Calculated properties

## OH⁻-mediated Si–O bond scission in aqueous Si(C₂H₅)(CH₃)₂-OSiH₃ (a molecular model of a silylated oxide or low-dielectric-constant film), with 3 extra explicit water molecules and 1 M etchant, via an associative route
ωB97M-V/C-PCM//B3LYP-D4 results
remark: this method missed its lab check
relative Gibbs energy of the pre-reactive complex (25 °C, separated reactants as zero): 38.7 kJ/mol
ΔG of TS1 for Si-O bond formation at 25 °C with respect to the separate reactants: 68.5 kJ/mol
G_rel of the intermediate (adduct, 25 °C, separated reactants as reference): 63.8 kJ/mol
ΔG of TS2 vs. separated reactants (Si–O cleavage, 25 °C): 67.6 kJ/mol
G_rel of the product complex (25 °C, reference: infinitely separated reactants): 5.2 kJ/mol

## Si–O bond-breaking reaction of HF with the tin silicate cluster SiF₃-OSn(OH)₃ in water, with 3 extra explicit water molecules and 1 M etchant, via an associative route
PBE0-D3(BJ)/SMD//B3LYP-D4 results
remark: this method missed its lab check; includes the metal's uptake of water; the metal may hold too few waters; forms with a further bridge, which can be much lower, were left out
relative Gibbs energy of the pre-reactive complex (25 °C, separated reactants as zero): -32.5 kJ/mol
ΔG at 25 °C from the separated reactants to the first transition state (Si–F bond formation with hydrogen transfer): -10.1 kJ/mol
free energy of intermediate 1 (adduct) at 25 °C with respect to the separated reactants: -31.3 kJ/mol
free energy at 25 °C of the second activated complex (2 hydrogen transfers) relative to the sum of the individual reactant free energies: -16.1 kJ/mol
second-intermediate free energy referenced to the free reactants (adduct, 25 °C): -24.8 kJ/mol
Gibbs energy of the third activated complex (Si-O bond forming) minus the summed Gibbs energies of the individual reactants at 25 °C: -13.2 kJ/mol

## HF₂⁻-mediated Si–O bond scission in aqueous Si(OH)₃-OSi(CH₃)₃ (a molecular model of a silylated oxide or low-dielectric-constant film), with 3 extra explicit water molecules and 1 M etchant, via an associative route
ωB97M-V/SMD//B3LYP-D4 results
remark: this method missed its lab check
relative Gibbs energy of the pre-reactive complex (25 °C, separated reactants as zero): 7.9 kJ/mol
ΔG at 25 °C from the separated reactants to the first transition state (Si–F bond formation with hydrogen transfer): 83.4 kJ/mol
G_rel of the intermediate (adduct, 25 °C, separated reactants as reference): 42.8 kJ/mol
G_rel of the product complex (25 °C, reference: infinitely separated reactants): 10.7 kJ/mol

## the aqueous cleavage of the Si-N bond of Si(NH2)(OH)2-NHSiH3 (a cluster model of silicon nitride) by HO2⁻ (keeping its O-O bond), 3 further explicit waters, etchant at 1 mol/L, associative path
LC-ωPBE-D3(BJ)/SMD//B3LYP-D4 results
remark: this method missed its lab check
relative Gibbs energy of the pre-reactive complex (25 °C, separated reactants as zero): 2.2 kJ/mol
ΔG of TS1 for Si-O bond formation at 25 °C with respect to the separate reactants: 33.2 kJ/mol
free energy of intermediate 1 (adduct) at 25 °C with respect to the separated reactants: 17.4 kJ/mol
free energy of the hydrogen-transfer transition state TS2 with respect to the isolated reactants at 25 °C: 38.6 kJ/mol
second-intermediate free energy referenced to the free reactants (adduct, 25 °C): 29.0 kJ/mol
TS3 free energy vs. free reactants (Si-N bond rupture, 25 °C): 36.2 kJ/mol